Computed values

- FeGa2Li3S6, 2D sheet: GGA-PBEsol (remark: not the ground state) net magnetic moment 0.42 μB/atom
- Cr2OSe (P-4m2), ferromagnetically ordered: HSE03 net magnetic moment 1.50 μB/atom